r2SCAN+rVV10 gives the band of the O-C stretch of CH3 bonded to O (the 2nd highest in wavenumber of 3 such; one mode per cell) at the reacting site before the step O-Hf(OMe)3* → O-HfH(OMe)2* + H2C=O (earlier: Hf(OMe)4 monomer binds at O-H and loses OMe as MeOH) on α-cristobalite SiO$_2$(101) with a single-silanol density of 4.9 nm⁻² (1.6 nm² cell) (remark: such values missed their lab check in r2SCAN+rVV10) a harmonic wavenumber of 1108 cm-1.
r2SCAN molecular dynamics predicts that one impact of a neutral 25 eV Ne atom on clean (110) surface of molybdenum (incident along the normal, on a line that passes 0.87 Å from Mo at the top and 0.84 Å from Mo 2.1 Å below the top, slab at 0 K, depths below the host's highest atom, negative above it) (remark: one trajectory, not a mean) has a gain in potential energy (at 280.5 fs) of 4.86 eV.